Simulation summary

- wurtzite AlSb (space group #186), (11-20) surface plane, film thickness 4.4 Å: r2SCAN ionization energy 5.55 eV [experiment: AlSb (F-43m): ionisation energy = 5.2 eV]
- AuCuSn2 (space group P-3m1), (10-10) surface, 3.7 Å film: PBE density of states within about 0.2 eV of the Fermi energy 0.568 states/eV per atom